Relaxed structures from a DFT study of Mg on In's site next to O on P's site in InP (F-43m)

They can include metastable forms, forms that only their symmetry keeps from distorting, and reference structures, such as a clean host or a free molecule. Many lattices were held, and may come from another functional. Learned potentials proposed many of the starting structures, and made any amorphous part.

A supercell with the defect (31 In, 1 Mg, 1 O and 31 P atoms), relaxed in r2SCAN:
64
Lattice="0 0 11.8134 0 11.8135 0 -11.8135 0 0" pbc="T T T"
In -8.922 8.804 0.032
In -0.005 11.8 0.004
In -2.854 3.057 0.108
Mg -0.266 5.623 0.284
P -10.444 7.285 1.428
P -10.385 1.536 1.454
P -4.382 1.524 1.493
P -7.403 4.434 1.473
O -1.486 4.409 1.498
P -4.376 7.335 1.455
P -7.387 10.332 1.469
P -1.475 10.317 1.477
In -8.884 0.027 2.942
In -5.926 2.966 2.941
In -0.112 3.057 2.85
In -2.854 5.8 2.85
In -8.886 5.96 2.916
In -11.77 8.837 2.924
In -5.885 8.838 2.947
In -2.946 11.798 2.942
P -7.384 1.482 4.424
P -1.492 1.523 4.384
P -4.382 4.414 4.383
P -10.384 4.453 4.371
P -1.457 7.334 4.377
P -7.38 7.379 4.428
P -10.339 10.341 4.425
P -4.422 10.333 4.428
In -5.908 0.001 5.906
In 0 0.02 5.887
In -8.884 2.964 5.88
In -2.947 2.964 5.922
In -5.887 5.909 5.886
In -0.005 5.903 5.92
In -2.945 8.838 5.888
In -8.867 8.86 5.91
P -10.339 1.482 7.38
P -4.423 1.479 7.388
P -7.388 4.438 7.388
P -1.475 4.429 7.403
P -10.341 7.378 7.394
P -4.422 7.377 7.385
P -7.383 10.336 7.384
P -1.463 10.328 7.393
In -2.946 0.02 8.882
In -11.772 2.983 8.883
In -5.887 2.959 8.882
In -8.923 5.875 8.915
In -2.917 5.956 8.889
In -0.029 8.798 8.924
In -5.914 8.857 8.863
In -8.867 11.81 8.861
P -7.381 1.479 10.342
P -7.401 7.38 10.339
P -10.339 10.326 10.343
P -4.422 10.335 10.343
P -1.457 1.529 10.388
P -10.446 4.479 10.434
P -4.376 4.451 10.383
P -1.414 7.27 10.45
In -5.887 0.02 11.812
In -8.887 2.991 11.76
In -5.926 5.908 11.81
In -2.917 8.831 11.765

A supercell with the defect (31 In, 1 Mg, 1 O and 31 P atoms), relaxed in HSE06:
64
Lattice="0 0 11.8134 0 11.8135 0 -11.8135 0 0" pbc="T T T"
In -5.923 5.907 -0.001
In -8.92 8.806 0.031
In -0.005 11.801 0.004
In -2.857 3.052 0.105
Mg -0.267 5.625 0.282
P -10.441 7.289 1.429
P -10.386 1.536 1.455
P -4.383 1.523 1.494
P -7.403 4.434 1.474
O -1.491 4.403 1.503
P -4.376 7.336 1.455
P -7.387 10.333 1.47
P -1.475 10.318 1.477
In -8.884 0.026 2.943
In -5.926 2.965 2.941
In -0.112 3.055 2.852
In -2.857 5.801 2.854
In -8.887 5.959 2.917
In -11.771 8.837 2.923
In -5.886 8.838 2.947
In -2.946 11.797 2.943
P -7.385 1.482 4.424
P -1.493 1.523 4.384
P -4.383 4.413 4.383
P -10.386 4.453 4.371
P -1.456 7.334 4.377
P -7.381 7.379 4.427
P -10.339 10.34 4.424
P -4.423 10.332 4.427
In -5.908 0 5.906
In 0 0.02 5.887
In -8.884 2.964 5.88
In -2.946 2.964 5.923
In -5.887 5.908 5.886
In -0.004 5.903 5.92
In -2.945 8.838 5.888
In -8.866 8.859 5.912
P -10.339 1.483 7.379
P -4.423 1.48 7.388
P -7.386 4.437 7.387
P -1.475 4.43 7.402
P -10.34 7.378 7.394
P -4.423 7.377 7.384
P -7.383 10.336 7.384
P -1.465 10.329 7.391
In -2.945 0.02 8.882
In -11.77 2.984 8.883
In -5.886 2.959 8.882
In -8.918 5.876 8.914
In -2.918 5.955 8.889
In -0.029 8.801 8.92
In -5.913 8.857 8.864
In -8.866 11.81 8.861
P -7.381 1.48 10.342
P -7.399 7.38 10.341
P -10.34 10.327 10.343
P -4.422 10.337 10.343
P -1.456 1.53 10.386
P -10.44 4.478 10.431
P -4.376 4.451 10.384
P -1.417 7.277 10.444
In -5.887 0.02 11.811
In -8.888 2.99 11.762
In -2.917 8.831 11.765

A supercell with the defect (31 In, 1 Mg, 1 O and 31 P atoms), relaxed in PBEsol:
64
Lattice="0 0 11.8134 0 11.8135 0 -11.8135 0 0" pbc="T T T"
In -8.917 8.809 0.031
In -0.006 11.801 0.005
In -2.857 3.054 0.11
Mg -0.272 5.613 0.294
P -10.443 7.29 1.423
P -10.384 1.537 1.451
P -4.385 1.521 1.496
P -7.407 4.435 1.472
O -1.493 4.399 1.507
P -4.377 7.337 1.451
P -7.386 10.333 1.47
P -1.474 10.314 1.477
In -8.885 0.026 2.943
In -5.928 2.966 2.94
In -0.117 3.055 2.852
In -2.859 5.796 2.852
In -8.887 5.964 2.916
In -11.77 8.836 2.925
In -5.883 8.837 2.948
In -2.945 11.796 2.942
P -7.385 1.482 4.425
P -1.495 1.521 4.386
P -4.386 4.411 4.386
P -10.384 4.456 4.369
P -1.456 7.333 4.377
P -7.38 7.379 4.427
P -10.339 10.34 4.425
P -4.422 10.332 4.428
In -5.909 0 5.906
In 0 0.021 5.886
In -8.885 2.964 5.879
In -2.946 2.965 5.924
In -5.887 5.908 5.886
In -0.006 5.902 5.919
In -2.946 8.836 5.887
In -8.866 8.859 5.911
P -10.338 1.482 7.379
P -4.423 1.479 7.387
P -7.387 4.438 7.387
P -1.474 4.43 7.406
P -10.34 7.378 7.393
P -4.422 7.376 7.385
P -7.383 10.336 7.384
P -1.464 10.329 7.392
In -2.946 0.021 8.883
In -11.769 2.982 8.883
In -5.885 2.958 8.883
In -8.919 5.877 8.911
In -2.916 5.959 8.891
In -0.026 8.804 8.917
In -5.913 8.858 8.863
In -8.866 11.81 8.861
P -7.38 1.479 10.342
P -7.401 7.382 10.338
P -10.339 10.327 10.343
P -4.421 10.335 10.344
P -1.455 1.529 10.386
P -10.444 4.484 10.43
P -4.377 4.453 10.381
P -1.404 7.273 10.447
In -5.886 0.021 11.812
In -8.887 2.992 11.757
In -5.927 5.907 11.81
In -2.915 8.829 11.761

A supercell with the defect (31 In, 1 Mg, 1 O and 31 P atoms), relaxed in RPBE:
64
Lattice="0 0 11.8134 0 11.8135 0 -11.8135 0 0" pbc="T T T"
In -5.887 0.02 -0.001
In -5.927 5.908 -0.001
In -8.923 8.803 0.032
In -0.007 11.796 0.007
In -2.861 3.052 0.1
Mg -0.266 5.619 0.288
P -10.456 7.275 1.41
P -10.383 1.536 1.451
P -4.384 1.521 1.494
P -7.407 4.434 1.473
O -1.487 4.409 1.498
P -4.378 7.342 1.453
P -7.39 10.331 1.466
P -1.475 10.312 1.479
In -8.886 0.027 2.939
In -5.929 2.966 2.94
In -0.109 3.054 2.853
In -2.862 5.807 2.855
In -8.889 5.966 2.912
In -11.766 8.831 2.92
In -5.885 8.841 2.944
In -2.945 11.797 2.943
P -7.387 1.481 4.426
P -1.49 1.521 4.386
P -4.385 4.413 4.385
P -10.383 4.456 4.37
P -1.455 7.334 4.379
P -7.38 7.38 4.425
P -10.339 10.339 4.423
P -4.423 10.333 4.428
In -5.909 0 5.906
In -0.002 0.019 5.888
In -8.887 2.967 5.879
In -2.946 2.965 5.924
In -5.887 5.908 5.887
In -0.007 5.9 5.924
In -2.942 8.839 5.885
In -8.866 8.859 5.91
P -10.339 1.484 7.381
P -4.423 1.479 7.387
P -7.391 4.44 7.389
P -1.475 4.428 7.408
P -10.339 7.377 7.393
P -4.419 7.377 7.385
P -7.383 10.336 7.385
P -1.461 10.325 7.395
In -2.942 0.022 8.881
In -11.767 2.987 8.89
In -5.885 2.963 8.88
In -8.923 5.874 8.917
In -2.911 5.962 8.893
In -0.027 8.796 8.924
In -5.912 8.857 8.863
In -8.866 11.811 8.861
P -7.381 1.482 10.341
P -7.4 7.381 10.339
P -10.339 10.326 10.343
P -4.419 10.335 10.343
P -1.455 1.527 10.386
P -10.456 4.497 10.445
P -4.378 4.454 10.379
P -1.391 7.258 10.462
In -8.89 2.995 11.754
In -2.91 8.827 11.758
